formula; space group; theory; shear modulus [GPa]; Young's modulus [GPa]
ThB12; Fm-3m; DFT-r2SCAN; 221; 504
Zr8O2N3; R-3m, rhombohedral; DFT-r2SCAN; 59; 159